First-principles data

The B–N complex (B_{Ga}–N_{i}) in GaN (charge +2, spin 1/2, about Cs symmetry, nucleus: Ga with 4 N at 1.93 to 1.95 Å, 4.98 Å from the atom with the most spin) was studied in r²SCAN on HSE06 geometries, where its ⁶⁹Ga quadrupolar coupling constant CQ equals -4.60 MHz and its net spin within the atom's Voronoi cell equals 0.001 electrons. Within DD-PBE0 on HSE06 geometries, the Al–vacancy complex (Al_{Ga}–V_{Ga}) in monoclinic Ga2O3 (charge -1, spin 1, on the Ga site with 4 O at a mean 1.84 Å and the Ga site with 4 O at a mean 1.84 Å, about C2h symmetry, nucleus: Ga with 4 O at 1.82 to 1.88 Å, 3.23 Å from the atom with the most spin, mean of 4 alike) is found to have a ⁶⁹Ga quadrupolar coupling constant CQ of 15.4 MHz and a net spin within the atom's Voronoi cell of -0.001 electrons. Within r²SCAN on HSE06 geometries, the Li–N complex (Li_{Zn}–N_{O}) in InGaZnO4 (space group No. 10) (Ga and Zn ordered in rows, charge +1, spin 1/2, on the O site with 2 Ga and 2 Zn at a mean 2.03 Å, about C1 symmetry, nucleus: Ga with 4 O at 1.87 to 2.06 Å and 1 N at 2.10 Å, 2.1 Å from the atom with the most spin) (remark: this charge is never the stable one) is found to have a ⁶⁹Ga quadrupolar coupling constant CQ of 18.5 MHz and a net spin within the atom's Voronoi cell of 0.010 electrons.